a single layer of SnS-type SnSe (ε_armchair = +2%, zigzag axis fixed, relaxed from a polar configuration) was studied in PBEsol with spin-orbit coupling (remark: not checked against measurements), where its valence band maximum relative to the vacuum above (at 0.80 of the way from Γ to X) equals -4.258 eV and its conduction band minimum relative to the vacuum above (at 0.84 of the way from Γ to Y) equals -3.633 eV.
a bilayer of α-In2Se3 (fourfold side down) on α-In2Se3 (fourfold side up) in AcBbA BaAcB stacking (stacking written from the bottom layer up, anion sites capitalized) was studied in optB86b-vdW (remark: not checked against measurements), where its valence band maximum relative to the vacuum above equals -6.436 eV and its conduction band minimum relative to the vacuum above equals -5.937 eV.